Task: estimate the optB88-vdW//rev-vdW-DF2 result for the TaN(101̄1) surface reaction Ta(NH₂)I* → Ta(NH₂)* + I* (ε phase, N-terminated slab) (remark: this method puts whole depositions too far uphill).
Answer: reaction energy E_rxn, non-interacting separate adsorbates 0.01 eV

Task: estimate the r²SCAN on HSE06 geometries result for a Zr interstitial in monoclinic ZrO₂ [P2₁/c, no. 14] (charge -1, spin 1/2, about C1 symmetry, nucleus: Zr with 7 O at 2.14 to 2.31 Å and 1 Zr at 2.67 Å, with the most spin) (remark: hardly checked against measurements for such a metal; the orbital term is left out, and may be large; the isotropic part lacks core polarization; in a test radical the isotropic part was over 25% off the all-electron value).
Answer: anisotropic component (A∥ − A_iso)/2 of the ⁹¹Zr hyperfine tensor -13.7 MHz